Computed values

r2SCAN+rVV10 shifted to the HSE06 gap run on LiTl(IO3)4 (P-1) finished: refractive index at 589 nm in a direction 25° from the a axis = 2.03, refractive index (589 nm, 26° from c) = 2.11, refractive index along the b axis at 589 nm = 2.23
r2SCAN+U run on CsMo2O13P3 (P2/c, monoclinic) finished: number of 2p electrons per oxygen atom in filled states = 4.9, DOS-weighted average of E − E_VBM over occupied O 2p states = -3.92 eV